Computed values

Formula & System & Functional & Remark & Dopant segregation energy referenced to the film's central layers (negative when segregation is favoured) [eV per Si] \\
\hline
isolated slab with 6 metal-atom layers built from bulk P42/nmc HfO$_{2}$ in the (101) orientation & indexed on a 3.6 × 3.6 × 5.2 Å cell, with 2 H2O taken up on each face, doped with 1 Si for Hf per 45 Å² cell, dopants in the second cation layer at the face with the lower vacuum level before doping & r2SCAN on r2SCAN+rVV10 geometries & the same calculation in r2SCAN+rVV10 missed its lab check & -0.511 \\
vacuum-separated Hf$_{0.5}$Zr$_{0.5}$O$_{2}$ (111) slab containing 6 cation planes and constructed from the non-centrosymmetric orthorhombic structure (space group Pca2_1) & polar axis c, Hf and Zr in alternate planes, with 1 × (OH⁻ added on the positive face and H⁺ added on the negative face), doped with 1 Si for Hf per 45 Å² cell, dopants in the outermost cation layer at the polarization's negative face & LDA on r2SCAN+rVV10 geometries & the same calculation in r2SCAN+rVV10 missed its lab check; includes a lasting rearrangement of the host & -1.483 \\
isolated slab with 6 metal-atom layers built from bulk P42/nmc ZrO$_{2}$ in the (101) orientation & clean 1×2 slab cell, 1 Si replacing Zr per 91 Å² cell, dopants in the surface cation layer, indices w.r.t. the 3.6 × 3.6 × 5.2 Å cell & r2SCAN on r2SCAN+rVV10 geometries & the same calculation in r2SCAN+rVV10 missed its lab check & -0.279 \\
unsupported (0001) film of hexagonal (P-3m1) La$_{2}$O$_{3}$, 6 cation layers thick & indexed on a 3.9 × 3.9 × 6.1 Å cell, 2×2 cell, bare, doped with 1 Si for La and 1 N for O per 53 Å² cell, dopants in the outermost cation layer & one-shot HSE06 on r2SCAN+rVV10 orbitals and geometries & the same calculation in r2SCAN+rVV10 missed its lab check; includes a lasting rearrangement of the host & -1.910 \\
freestanding (110)-oriented rutile GeO$_{2}$ (P42/mnm) film 6 cation layers thick & bare 2×1 supercell of 36 Å² with 1 Si substituting for Ge, dopants in the surface cation layer & r2SCAN+rVV10 & this method missed its lab check & 0.117 \\